Task: estimate the GGA-PBEsol result for a (10-10) slab of w-BN (P6$_{3}$mc, #186) (6.6 Å thick film).
Answer: CBM depth below vacuum 1.33 eV
Experimentally, BN (cubic, F-43m) has an electron affinity of -0.3 eV.